Simulation summary

With HSE06, we obtain for interstitial In (In_i) diffusion in m-HfO2 (path: the lowest for long-range travel within one plane, charge +1) (remark: not checked against measurements) a migration barrier of 2.08 eV.